With LAK on r2SCAN geometries, we obtain for an In atom (bonded to 4 O at 2.03 to 2.11 Å) in non-crystalline InGaZnO₄ (quenched sample no. 4, free of defects) (remark: such values missed their lab check, which had only other elements; a learned potential made the glass) a ¹¹⁵In quadrupolar coupling constant C_Q of 218 MHz.